First-principles data

## ordered Mg0.5Zn0.5Se0.25Te0.75 (space group P-4m2)
r²SCAN results
average volume per atom: 29.4 Å3/atom

## Zr4C2AsO (space group R-3m)
SevenNet-l3i5 (machine-learned potential) results
average volume per atom: 14.8 Å3/atom

## WTiSn2Se8 (space group C2/m), +0.5% biaxial strain in the (001) plane
MACE-MPA-0 (machine-learned potential) results
average volume per atom: 26.1 Å3/atom

## Sn8Si7C (space group R3m), at 1 GPa
GGA-PBEsol results
average volume per atom: 25.1 Å3/atom

## Ta4RuCo7 (space group P2/m), +2.4% biaxial strain in the (001) plane
GGA-PBEsol results
average volume per atom: 12.9 Å3/atom

## TaMoRh8 (space group Cmmm), -2% biaxial strain in the (001) plane
GGA-PBEsol results
average volume per atom: 13.8 Å3/atom

## NbW (space group Amm2), -1.6% uniaxial strain along [001]
MACE-MPA-0 (machine-learned potential) results
average volume per atom: 17.0 Å3/atom

## ordered In0.5Ga0.5P0.25As0.75 (space group Cmm2), P1 order with 67% unlike pairs
r²SCAN results
average volume per atom: 24.8 Å3/atom